GLLB-SC gives trigonal As₂O₆Sr (P3̄1m) a calculated lowest direct band-gap energy E_dir of 6.357 eV.